Q: What does ωB97X-D3(BJ) give for gaseous AlH2(OtBu)⁺ (doublet, cation of: (tert-butoxo)dihydridoaluminium)?
A: The Hirshfeld charge on Al is 0.70 e, the Hirshfeld charge per terminal H on the central Al atom is -0.10 e, the q_Hirshfeld(OtBu) is 0.51 e, the Hirshfeld N_α − N_β for the Al atom is 0.02, the Hirshfeld N_α − N_β for each terminal H on the central Al is 0.02 and the Hirshfeld-integrated spin density ρ_s on the tert-butoxide group is 0.94.

Task: estimate the ωB97X-D3(BJ) result for gaseous AlMe2(Me-amd)⁺ (doublet, cation of: (N,N'-dimethylacetamidinato)dimethylaluminium).
Answer: Hirshfeld charge on Al 0.56 e, Hirshfeld charge on each CH3 ligand -0.14 e, Hirshfeld charge on the N,N'-dimethylacetamidinato ligand 0.73 e, Hirshfeld N_α − N_β for the Al atom 0.02, Hirshfeld spin population on each methyl ligand 0 and Hirshfeld spin population on the N,N'-dimethylacetamidinato ligand 0.97

Q: What does ωB97X-D3(BJ) give for gaseous AlH2(NCO)⁺ (doublet, cation of: dihydrido(isocyanato)aluminium)?
A: The Hirshfeld charge on Al is 0.78 e, the Hirshfeld net atomic charge on each hydrogen is -0.07 e, the Hirshfeld charge on the isocyanato ligand is 0.35 e, the Hirshfeld N_α − N_β for the Al atom is 0.03, the Hirshfeld atomic spin population of each H is 0.06 and the Hirshfeld spin population on the isocyanato ligand is 0.86.

Task: estimate the ωB97X-D3(BJ) result for gaseous AlCpCl⁺ (singlet, cation of: chloro(cyclopentadienyl)aluminium).
Answer: Hirshfeld charge on Al 0.68 e, Hirshfeld charge on the Cp ligand 0.39 e and Hirshfeld charge on Cl -0.07 e

Q: What does ωB97X-D3(BJ) give for gaseous AlH2(NiPr2)⁺ (doublet, cation of: (diisopropylamido)dihydridoaluminium)?
A: The Hirshfeld charge on Al is 0.57 e, the Hirshfeld charge per terminal H on the central Al atom is -0.12 e, the Hirshfeld charge on the diisopropylamido ligand is 0.67 e, the Hirshfeld N_α − N_β for the Al atom is 0.03, the Hirshfeld N_α − N_β for each terminal H on the central Al is 0.01 and the Hirshfeld spin population on the diisopropylamido ligand is 0.94.

Task: estimate the ωB97X-D3(BJ) result for gaseous AlH3(CO)⁻ (doublet, anion of: carbonyltrihydridoaluminium).
Answer: Hirshfeld charge on Al 0.15 e, Hirshfeld net atomic charge on each hydrogen -0.23 e, charge on the carbonyl ligand from Hirshfeld population analysis -0.45 e, Hirshfeld N_α − N_β for the Al atom 0.14, Hirshfeld atomic spin population of each H 0.00 and Hirshfeld N_α − N_β for the carbonyl ligand 0.83

Q: What does ωB97X-D3(BJ) give for gaseous AlMe(OiPr)⁻ (singlet, anion of: isopropoxo(methyl)aluminium)?
A: The Hirshfeld charge on Al is -0.15 e, the q_Hirshfeld(CH₃) is -0.39 e and the Hirshfeld (stockholder) charge of the isopropoxy moiety is -0.47 e.

Task: estimate the ωB97X-D3(BJ) result for gaseous Al(EtCp)Me⁻ (singlet, rearranged, anion of: (ethylcyclopentadienyl)(methyl)aluminium).
Answer: Hirshfeld charge on Al 0.00 e

Task: estimate the ωB97X-D3(BJ) result for gaseous AlMe2Br (name: bromodimethylaluminium).
Answer: Hirshfeld charge on Al 0.56 e, Hirshfeld charge on each CH3 ligand -0.17 e and Hirshfeld charge on Br -0.21 e

Q: What does ωB97X-D3(BJ) give for gaseous Al(NMe3)⁺ (singlet, cation of: (trimethylamine)aluminium)?
A: The Hirshfeld charge on Al is 0.51 e and the Hirshfeld charge on the trimethylamine ligand is 0.49 e.

Q: What does ωB97X-D3(BJ) give for gaseous AlH3(OH2)⁺ (doublet, cation of: aquatrihydridoaluminium)?
A: The Hirshfeld charge on Al is 0.65 e, the Hirshfeld charge of the least positive terminal H on the central Al is -0.09 e, the highest Hirshfeld charge on a terminal H atom bonded to the central Al is 0.02 e, the Hirshfeld charge on the aqua ligand is 0.41 e, the Hirshfeld N_α − N_β for the Al atom is 0.31 and the min ρ_spin(terminal H on central Al, Hirshfeld) is 0.00.

Q: What does ωB97X-D3(BJ) give for gaseous AlH2(OtBu) (name: (tert-butoxo)dihydridoaluminium)?
A: The Hirshfeld charge on Al is 0.54 e, the Hirshfeld charge per terminal H on the central Al atom is -0.16 e and the q_Hirshfeld(OtBu) is -0.21 e.

Task: estimate the ωB97X-D3(BJ) result for gaseous AlH2(hmds)⁺ (doublet, cation of: (bis(trimethylsilyl)amido)dihydridoaluminium).
Answer: Hirshfeld charge on Al 0.54 e, Hirshfeld charge per terminal H on the central Al atom -0.12 e, Hirshfeld charge on the bis(trimethylsilyl)amido ligand 0.70 e, Hirshfeld N_α − N_β for the Al atom 0.04, Hirshfeld N_α − N_β for each terminal H on the central Al 0.02 and Hirshfeld spin population on the bis(trimethylsilyl)amido ligand 0.92

Q: What does ωB97X-D3(BJ) give for gaseous Al(NH2)⁺ (doublet, cation of: amidoaluminium)?
A: The Hirshfeld charge on Al is 1.00 e, the amido ligand charge (Hirshfeld) is 0.00 e, the Hirshfeld N_α − N_β for the Al atom is 0.88 and the Hirshfeld ρ_spin(NH2) is 0.12.

Task: estimate the ωB97X-D3(BJ) result for gaseous Al(SiH3)3 (name: tris(silyl)aluminium).
Answer: Hirshfeld charge on Al 0.31 e and Hirshfeld charge on each silyl ligand -0.10 e

Q: What does ωB97X-D3(BJ) give for gaseous Al(tBu)2⁻ (singlet, anion of: bis(tert-butyl)aluminium)?
A: The Hirshfeld charge on Al is -0.09 e and the Hirshfeld charge on each tert-butyl ligand is -0.45 e.

Q: What does ωB97X-D3(BJ) give for gaseous AlMe(NMe2)⁺ (singlet, cation of: (dimethylamido)(methyl)aluminium)?
A: The Hirshfeld charge on Al is 0.92 e, the q_Hirshfeld(CH₃) is 0.03 e and the Hirshfeld charge of the dimethylamido group is 0.05 e.

Q: What does ωB97X-D3(BJ) give for gaseous AlCl2(OH)⁻ (doublet, anion of: dichloro(hydroxo)aluminium)?
A: The Hirshfeld charge on Al is 0.12 e, the minimum Hirshfeld charge on a single Cl atom is -0.39 e, the most positive stockholder (Hirshfeld) charge of any Cl atom is -0.38 e, the Hirshfeld charge on the hydroxyl group is -0.36 e, the Hirshfeld N_α − N_β for the Al atom is 0.78 and the minimum Hirshfeld atomic spin population ρ_s(Cl) is 0.07.

Task: estimate the ωB97X-D3(BJ) result for gaseous AlH2(hmds)⁻ (doublet, anion of: (bis(trimethylsilyl)amido)dihydridoaluminium).
Answer: Hirshfeld charge on Al 0.02 e, Hirshfeld charge per terminal H on the central Al atom -0.21 e, Hirshfeld charge on the bis(trimethylsilyl)amido ligand -0.59 e, Hirshfeld N_α − N_β for the Al atom 0.75, Hirshfeld N_α − N_β for each terminal H on the central Al 0.05 and Hirshfeld spin population on the bis(trimethylsilyl)amido ligand 0.15

Task: estimate the ωB97X-D3(BJ) result for gaseous Al(OMe)2 (name: dimethoxoaluminium).
Answer: Hirshfeld charge on Al 0.51 e, q_min (Hirshfeld, one OMe ligand) -0.26 e, most positive Hirshfeld partial charge on a single methoxide ligand -0.25 e, Hirshfeld N_α − N_β for the Al atom 0.85, minimum Hirshfeld spin population on a single methoxide ligand 0.06 and highest Hirshfeld spin population among the individual methoxo ligands 0.10

Task: estimate the ωB97X-D3(BJ) result for gaseous AlCl2(NHtBu)⁻ (doublet, anion of: (tert-butylamido)dichloroaluminium).
Answer: Hirshfeld charge on Al 0.13 e, minimum Hirshfeld charge on a single Cl atom -0.38 e, most positive stockholder (Hirshfeld) charge of any Cl atom -0.37 e, Hirshfeld charge on the tert-butylamido ligand -0.39 e, Hirshfeld N_α − N_β for the Al atom 0.74 and minimum Hirshfeld atomic spin population ρ_s(Cl) 0.07